Calculations on ZrZnCu4 [F-43m] with PET-OMat-S (machine-learned potential) yield a ΔHf of -0.15 eV atom⁻¹.
Calculations on PdSiTe [F-43m] with AM05 yield a ΔHf of -0.09 eV atom⁻¹.
Calculations on Ge3Si [P3m1] with PET-MAD-S 1.6 (machine-learned potential) yield a ΔHf of 0.02 eV atom⁻¹.
With GGA-PBEsol, we obtain for YP2 [P6/mmm] a ΔHf of -0.84 eV atom⁻¹.
With r2SCAN+rVV10, we obtain for Zn6S3SeTe2 [P3m1] a ΔHf of -0.76 eV atom⁻¹.
With HSE06, we obtain for Nb2GaP [R-3m] a ΔHf of -0.53 eV atom⁻¹.
Calculations on KAuS [Cmcm] with r²SCAN yield a ΔHf of -0.89 eV atom⁻¹.
With LDA, we obtain for ZrVWSi6 [Fmm2] a ΔHf of -0.41 eV atom⁻¹.
Calculations on BaSrCa2O4 [Cmmm] with SCAN+rVV10 yield a ΔHf of -3.03 eV atom⁻¹.
Calculations on Cd3Cu2ZnO6 [C2] with GGA-PBEsol yield a ΔHf of -0.76 eV atom⁻¹.
With GGA-PBEsol, we obtain for LiAlSe2 [I-42d] a ΔHf of -1.06 eV atom⁻¹.
With r²SCAN, we obtain for CsBeCl3 [Cmc21] a ΔHf of -1.98 eV atom⁻¹.
Calculations on K4InI5 [I4/m] with r²SCAN yield a ΔHf of -1.58 eV atom⁻¹.
Calculations on SbGa2Al3As6 [P3m1] with PBEsol+SOC yield a ΔHf of -0.21 eV atom⁻¹.
With MS0, we obtain for In2AlGaTeSe3 [Cm] (remark: doubtful: it includes the strain energy of another functional's geometry) a ΔHf of -0.50 eV atom⁻¹.
Calculations on HfZr2Ru3Fe3Si3 [Imm2] with HSE06 yield a ΔHf of -0.53 eV atom⁻¹.
Calculations on Au3BiTe4 [C2/m] with TM (remark: doubtful: it includes the strain energy of another functional's geometry) yield a ΔHf of -0.02 eV atom⁻¹.
With MS2, we obtain for Al3GaC2O2 [Fmm2] (remark: doubtful: it includes the strain energy of another functional's geometry) a ΔHf of -1.11 eV atom⁻¹.
Calculations on Ga2Al2Te3SSe2 [P1] with r²SCAN yield a ΔHf of -0.66 eV atom⁻¹.
Calculations on Ta3Ti2 [I4/mmm] with PET-OMat-S (machine-learned potential) (remark: doubtful: it relaxed to a cell whose proportions differ from the given one's by over 8%) yield a ΔHf of 0.09 eV atom⁻¹.
With GGA-PBEsol, we obtain for FrLuO2 [P63/mmc] a ΔHf of -2.58 eV atom⁻¹.
With LDA, we obtain for ZrTiSi2 [Amm2] (remark: doubtful: it includes the strain energy of another functional's geometry) a ΔHf of -0.89 eV atom⁻¹.
With GGA-PBEsol, we obtain for FeS [P63/mmc] a ΔHf of -0.42 eV atom⁻¹. Measurements on FeS (pyrrhotite-α) find a formation enthalpy of -100 kJ/mol (298 K).
Calculations on CuPdAg4 [Pmmm] with r²SCAN yield a ΔHf of 0.01 eV atom⁻¹.
With r2SCAN+D3(BJ), we obtain for TiReS3Se [P3m1] a ΔHf of -0.89 eV atom⁻¹.
Calculations on TlScS2 [P63/mmc] with GGA-PBEsol yield a ΔHf of -1.42 eV atom⁻¹.
Calculations on SrLaAg2Sn2 [P-3m1] with LDA (remark: doubtful: it includes the strain energy of another functional's geometry) yield a ΔHf of -0.58 eV atom⁻¹.
Calculations on BAl2InN3P [Amm2] with AM05 yield a ΔHf of -0.70 eV atom⁻¹.
With BLYP, we obtain for CsSiTe3 [P-1] (remark: doubtful: it includes the strain energy of another functional's geometry) a ΔHf of -0.46 eV atom⁻¹.
Calculations on Hf2RuAl3 [R-3m] with r²SCAN yield a ΔHf of -0.64 eV atom⁻¹.
Calculations on SrMoF6 [P312] with r²SCAN yield a ΔHf of -3.28 eV atom⁻¹.
Calculations on HfNb2CN2 [Immm] with GGA-PBEsol yield a ΔHf of -1.22 eV atom⁻¹.